formula & space group & system & method & remark & result \\
\hline
FeSi-type ruthenium monosilicide & P213, cubic & - & MACE-MPA-0 (machine-learned potential) & - & lowest optical phonon at the zone centre (negative if imaginary) 120.2 cm⁻¹ \\
wurtzite ZnS & P63mc & - & Stillinger-Weber (force field) & - & lowest optical phonon at the zone centre (negative if imaginary) 85.11 cm⁻¹ \\
orthorhombic CuScOTe & Pmm2, orthorhombic & - & MACE-MPA-0 (machine-learned potential) & doubtful: it relaxed to a cell whose proportions differ from the given one's by over 8% & lowest optical phonon at the zone centre (negative if imaginary) 96.57 cm⁻¹ \\
rhombohedral Li2Sb2O3Te3 & R3, rhombohedral & - & MACE-MPA-0 (machine-learned potential) & - & lowest optical phonon at the zone centre (negative if imaginary) -48.86 cm⁻¹ \\
tetragonal intermetallic Be2RuPt & P4/mmm, tetragonal & - & DFT (PBE) & doubtful & lowest optical phonon at the zone centre (negative if imaginary) 193.8 cm⁻¹ \\
monoclinic ordered Ge0.75Si0.25 & C2/m, monoclinic & biaxial ε_∥ = -2%, (001) plane & Tersoff (force field) & - & lowest optical phonon at the zone centre (negative if imaginary) 112.4 cm⁻¹ \\
vacancy-ordered double perovskite Cs2TeCl6 & Fm-3m & - & r2SCAN meta-GGA & - & lowest optical phonon at the zone centre (negative if imaginary) 47.55 cm⁻¹ \\
orthorhombic nickel molybdenum tungsten silicide (Ni2MoWSi8) & C222, orthorhombic & - & MACE-MPA-0 (machine-learned potential) & doubtful: it relaxed to a cell whose proportions differ from the given one's by over 8% & lowest optical phonon at the zone centre (negative if imaginary) -53.15 cm⁻¹ \\
tetragonal SnCdSSe & P4/mmm, tetragonal & - & PET-MAD-S 1.6 (machine-learned potential) & - & lowest optical phonon at the zone centre (negative if imaginary) -66.22 cm⁻¹ \\
Al3GaN4 & Pm-3m & +2.25% biaxial strain in the (001) plane & DFT (PBEsol) & - & lowest optical phonon at the zone centre (negative if imaginary) 197.3 cm⁻¹; mean electronic relative permittivity 5.937; long-wavelength refractive index (mean over directions) 2.437 \\
hexagonal lithium barium phosphide (LiBaP) & P-62m, hexagonal & - & MACE-MPA-0 (machine-learned potential) & - & lowest optical phonon at the zone centre (negative if imaginary) 70.76 cm⁻¹ \\
hexagonal titanium niobium aluminum carbide (TiNbAlC) & P-6m2, hexagonal & uniaxially strained by +3% along [0001], zero transverse strain & PET-MAD-S 1.6 (machine-learned potential) & - & lowest optical phonon at the zone centre (negative if imaginary) 84.85 cm⁻¹ \\
CaYSbS & P4/mmm & - & rev-vdW-DF2 & - & lowest optical phonon at the zone centre (negative if imaginary) 22.98 cm⁻¹ \\
monoclinic HfZr6GeO16 & C2, monoclinic & - & MACE-MPA-0 (machine-learned potential) & - & lowest optical phonon at the zone centre (negative if imaginary) 63.18 cm⁻¹ \\
zinc blende indium monoarsenide & F-43m, cubic & biaxial ε_∥ = +1%, (110) plane & AM05 & - & lowest optical phonon at the zone centre (negative if imaginary) 204.7 cm⁻¹ \\
rhombohedral PbSnSeTe & R3m, rhombohedral & - & DFT-LDA & - & lowest optical phonon at the zone centre (negative if imaginary) 17.97 cm⁻¹ \\
tetragonal intermetallic NbNiAl2 & I-4m2, tetragonal & biaxial ε_∥ = +3%, (001) plane & MACE-MPA-0 (machine-learned potential) & - & lowest optical phonon at the zone centre (negative if imaginary) 124.3 cm⁻¹ \\
hexagonal tantalum(III) nitride (TaN) & P63/mmc, hexagonal & under biaxial strain of -4.5% in the (0001) plane, other dimensions fixed & PET-OMat-S (machine-learned potential) & - & lowest optical phonon at the zone centre (negative if imaginary) 139.4 cm⁻¹ \\
CdI2-type hafnium(IV) sulfide & - & - & PBE+D3(BJ) & - & lowest optical phonon at the zone centre (negative if imaginary) 156.3 cm⁻¹ \\
orthorhombic intermetallic Fe3Co5 & Pmm2, orthorhombic & - & EAM (force field) & - & lowest optical phonon at the zone centre (negative if imaginary) 53.63 cm⁻¹ \\
trigonal scandium copper gallium oxide (ScCu2GaO4) & P-3m1, trigonal & uniaxial strain ε = +1.6% along [0001] & DFT (PBEsol) & - & lowest optical phonon at the zone centre (negative if imaginary) 52.08 cm⁻¹; mean electronic relative permittivity 6.114; long-wavelength refractive index (mean over directions) 2.473 \\
tetragonal ordered Rb0.5K0.5Cl & P4/mmm, tetragonal & uniaxial strain ε = +1.5% along [100] & DFT (PBE) & - & lowest optical phonon at the zone centre (negative if imaginary) 48.57 cm⁻¹; mean electronic relative permittivity 2.273; long-wavelength refractive index (mean over directions) 1.508 \\
InGaTe2 & R3m & - & PBE+D4 & - & lowest optical phonon at the zone centre (negative if imaginary) 36.22 cm⁻¹ \\
orthorhombic zirconium hafnium titanium silicide (Zr3HfTi4Si8) & Pmm2, orthorhombic & - & MACE-MPA-0 (machine-learned potential) & - & lowest optical phonon at the zone centre (negative if imaginary) -49.04 cm⁻¹ \\